DFT results

r2SCAN's bands fitted to HSE06's (with spin-orbit coupling) run on Cu2Ga2Te3S (space group C2) finished: band gap of the bands used, in HSE06 with spin-orbit coupling = 1.36 eV